Task: estimate the ωB97M-V//ωB97X-D3(BJ) result for gaseous RuCp2 (name: bis(cyclopentadienyl)ruthenium) (remark: not checked against measurements).
Answer: adiabatic ionization energy 7.14 eV

Task: estimate the DFT-HSE06 result for an O vacancy near the interface of amorphous Al2O3 on amorphous InGa3Zn2O8 (0.7 Å into the amorphous Al2O3 from interface 1) (remark: one site in one model; one charge is only metastable; this method missed its lab check).
Answer: transition level above valence band of amorphous InGa3Zn2O8 (+1/0) 3.34 eV

Task: estimate the r²SCAN + defect scattering theory result for an osmium-on-aluminum antisite defect (Os_Al) in Os2Al3 [I4/mmm, No. 139] (the 4e Al site) (remark: not checked against measurements; it's magnetic in only some functionals).
Answer: residual resistivity in the dilute limit (averaged over directions) 58.0 μΩ cm per at.%, residual resistivity in the dilute limit (along a) 22.1 μΩ cm per at.% and residual resistivity in the dilute limit (along c) 130 μΩ cm per at.%

Q: What does optB88-vdW//r²SCAN+rVV10 give for the reaction BuPO3H2 → O2P(OH)Bu* + H* (by O-H scission, on the surface's metal atoms; BuPO3H2 = butylphosphonic acid) on bare cubic TaN(100), distorted (1.54 nm² cell) (remark: r2SCAN+rVV10 missed its lab check on barriers; a structure isn't fully relaxed; its electronic state is in doubt; the adsorbed molecule has all but reacted; the ideal slab's distortion is peculiar to this cell)?
A: The activation barrier (from the adsorbed state) is 0.77 eV.

Task: estimate the r²SCAN+rVV10 result for the reaction Si-O + HF → Si-F + H-O of one molecule with one Si-O bond in phosphosilicate glass (PSG) with P:Si = 1:8 (Si32P4O74 model) (at one 1.62 Å bond picked as typical, with the attacked Si bonded to 4 O, and the leaving O to 2 Si at an angle of 148° to the bond, in the product) (remark: the glass is a bond-switching model).
Answer: distance from the attacked Si to the leaving O 2.91 Å, distance from the attacked Si to the molecule's F 1.59 Å, distance from the molecule's F to the transferred H 2.93 Å and distance from the leaving O to the transferred H 0.97 Å

Q: What does r²SCAN+rVV10 give for polar orthorhombic (Pca21) HfO2 with Nd on 18.8% of the cation sites and compensating vacancies on 4.69% of the O sites (stress-free, one quasi-random Hf26Nd6O61 cell, single domain, axis 1 the long one and 3 along the polarization as counted from fluorite) (remark: not checked against measurements; the polar phase is strongly distorted)?
A: The elastic constant C44 is 78 GPa, the elastic constant C55 is 71 GPa and the elastic constant C66 is 91 GPa.

Q: What does r²SCAN+rVV10 give for an unsupported (100) thin film of I41/amd anatase TiO2 with a thickness of 8 metal-atom layers (2×1 cell, with 10 H2O taken up on each face per 72 Å² cell) (remark: not checked against measurements; some molecules are loosely bound and turn easily; sensitive to the arrangement of H; the k-mesh can miss a band edge)?
A: The ionisation energy (mean of both faces) is 6.41 eV, the electron affinity (mean of both faces) is 3.65 eV and the calculated band gap (counting any surface states) is 2.75 eV.

Task: estimate the rev-vdW-DF2//r²SCAN+rVV10 result for the removal of one surface atom as GeBr2(g) on initially bare Ge(100), with buckled dimers (p(2×2)), after adsorbing 12.5 Br per nm² (1.28 nm² cell) (remark: not checked against measurements; a rebuilt layer, which a real surface needn't reach; an upper bound).
Answer: removal energy (at the easiest site found, with any ligands taken from the surface) 1.46 eV

Task: estimate the harmonic transition-state theory on rev-vdW-DF2 result for NO* → N* + O* on Si-terminated NiSi2(111) (remark: this method missed its lab check on barriers; the surface itself rearranges).
Answer: log10 of the forward rate constant in s⁻¹ (200 °C) 10.1, log10 of the forward rate constant in s⁻¹ (300 °C) 10.7 and log10 of the forward rate constant in s⁻¹ (400 °C) 11.1

Task: estimate the ωB97M-V//r²SCAN+rVV10 with a CCSD(T) cluster correction result for the reaction NH2* + aniline → NHPh* + NH3 on (101) face of α-cristobalite (SiO2) bearing 4.9 NH2 groups per square nanometer (1.63 nm² cell) (remark: not checked against measurements; the slab has a lower form; the surface is metastable, as it has a lower form).
Answer: reaction energy (from the separated reactants to the adsorbed products) -0.72 eV, reaction energy (from the separated reactants to the separated products) -0.30 eV and desorption energy of the gaseous product 0.42 eV

Q: What does scalar-relativistic Hartree-Fock give for an isolated system of one neutral bromine atom and one neutral lutetium atom (lowest electronic state found, head-on collision, by centre-of-mass energy) (remark: not checked against measurements)?
A: The distance of closest approach (at 1000 eV) is 0.674 Å and the distance of closest approach (at 3000 eV) is 0.4968 Å.

Q: What does transition-state theory with Eckart tunneling on ωB97M-V//ωB97X-D3(BJ) give for the ligand redistribution NiCl2(g) + Si2H6(g) → NiHCl(g) + SiH3SiH2Cl(g) (remark: not checked against measurements)?
A: The log10 of the rate constant in cm³ molecule⁻¹ s⁻¹ (100 °C, high-pressure limit) is -19.5, the log10 of the rate constant in cm³ molecule⁻¹ s⁻¹ (200 °C, high-pressure limit) is -18.3, the log10 of the rate constant in cm³ molecule⁻¹ s⁻¹ (300 °C, high-pressure limit) is -17.5 and the log10 of the rate constant in cm³ molecule⁻¹ s⁻¹ (400 °C, high-pressure limit) is -16.9.